Computed values

Within r2SCAN meta-GGA, LiCaH3 (R-3c) is found to have a hydrogenic donor ionization energy ED of 60.08 meV, an aB* of a hydrogen-like donor of 6.8 Å and an effective static dielectric constant seen by a point charge of 17.5.